| compound | case | functional | remark | result |
|---|---|---|---|---|
| an O dangling bond (backed by one Al) near the interface of amorphous Al2O3 on monolayer WSe2 | 1.0 Å into the amorphous Al2O3 from interface 2 | HISS | one site in one model; one charge is only metastable; a nearby site is lower; a lower state of another sort isn't counted; the defect moves or rebonds away from this site; the same calculation in HSE06 missed its lab check | ε(0/-1) − E_VBM (monolayer WSe2) -0.30 eV |
| an O vacancy with added 2 H near the interface of amorphous HfO2 on monolayer WSe2 | 2.0 Å into the amorphous HfO2 from interface 1 | HSE06+D3(BJ) | one site in one model; this method missed its lab check | ε(+2/0) − E_VBM (monolayer WSe2) 1.12 eV |